Calculations on RuRhPt2 [R3m] with DFT (r2SCAN) yield a mean Bader basin volume V_Bader of Ru of 13.3 Å3, a mean Bader basin volume V_Bader of Rh of 13.6 Å3 and a mean Bader basin volume V_Bader of Pt of 15.5 Å3.
With DFT (r2SCAN), we obtain for La6YAg5 [Cmmm] an E_form of -0.16 eV/atom.
With r2SCAN+U, we obtain for V2(HPO4)3(PO4) [P1] a CBM effective mass of 2.80 mₑ.
Calculations on V4SiC2As [P-6m2] with DFT (r2SCAN) yield an elastic stiffness constant C11 of 315 GPa, an elastic stiffness constant C12 of 142 GPa, an elastic stiffness constant C13 of 174 GPa, an elastic stiffness constant C33 of 327 GPa and an elastic stiffness constant C44 of 187 GPa.
With DFT (r2SCAN), we obtain for Nb5W4 [I4/mmm] (remark: metallic, and in good metals electrons carry most of the heat) a B/G of 3.32, a longitudinal wave velocity of 4.96 km/s, a shear sound velocity of 2.30 km/s, an average sound velocity of 2.59 km/s, a TD of 300 K and a theoretical minimum κL of 0.81 W m⁻¹ K⁻¹.
With DFT (r2SCAN), we obtain for Y2Pt6Si [C2/m] a perceptual lightness L* of 79, an a* of 1, a color parameter b* of 2 and a C* (CIELAB color) of 2.
Calculations on L10 PdPt with DFT (r2SCAN) yield a mean Bader basin volume V_Bader of Pd of 13.9 Å3 and a mean Bader basin volume V_Bader of Pt of 16.3 Å3.
With DFT (r2SCAN), we obtain for ScZr2Zn2 [Cmcm] a plasma frequency of 2.46 eV, a √⟨v_F²⟩ of 2.61 ×10⁵ m/s, a ρλ of 23.1 ×10⁻¹⁶ Ω m², a ħω_p,min of 1.62 eV, a maximum plasma energy ħω_p of 3.16 eV and an electrical resistivity times electron mean free path (ρ·λ) for transport along the best axis of 14.7 ×10⁻¹⁶ Ω m².
With DFT (r2SCAN), we obtain for Ca2NiP [Amm2] a ρλ product along the least favorable axis of 32.3 ×10⁻¹⁶ Ω m² and a spin polarization of the current of 2 %.
With DFT (r2SCAN), we obtain for Zn3V2O8 [C2/c] an elastic stiffness constant C46 of 5.0 GPa.
Calculations on Na2Sr3NpO6 [C2/m] with r2SCAN+U yield a number of 6d electrons per neptunium atom in filled states of 1.5, a barycentre of the filled part of the Np 6d band referenced to the valence band edge Ev of -3.19 eV, a number of 5f electrons per neptunium atom in filled states of 3.7, a barycentre of the filled part of the Np 5f band referenced to the valence band edge Ev of -0.80 eV, a number of 2p electrons per oxygen atom in filled states of 5.1 and a barycentre of the filled part of the O 2p band referenced to the valence band edge Ev of -2.46 eV.
Calculations on MnMoSe4 [Cm] with r2SCAN+rVV10 yield an average Bader charge of Mn of 1.05 e, an average Bader charge of Mo of 1.19 e and an average Bader charge of Se of -0.56 e.
Calculations on FrNaCl2 [P4/nmm] with r2SCAN+rVV10 yield an E_form of -2.17 eV/atom.
With r2SCAN+rVV10, we obtain for Ba2OBr2 [Ibam] an elastic stiffness constant C44 of 5.5 GPa, an elastic stiffness constant C55 of 16.1 GPa and an elastic stiffness constant C66 of 8.7 GPa.
Calculations on Ba2CaSnS4 [P2/m] with r2SCAN+rVV10 yield an elastic stiffness constant C11 of 89.1 GPa, an elastic stiffness constant C12 of 29.8 GPa, an elastic stiffness constant C13 of 40.6 GPa, an elastic stiffness constant C22 of 86.3 GPa, an elastic stiffness constant C23 of 40.2 GPa and an elastic stiffness constant C33 of 81.2 GPa.
With r2SCAN+rVV10, we obtain for RbHgSbSe3 [P21/c] a DOS effective mass md* of the conduction band of 0.36 mₑ, a NC (300 K) of 5.3e+18 cm⁻³, an energy separation between the two lowest conduction bands of 0.65 eV, a mh* of 0.84 mₑ, a density-of-states mass md* for holes of 1.2 mₑ and a 300 K effective density of valence-band states NV of 3.4e+19 cm⁻³.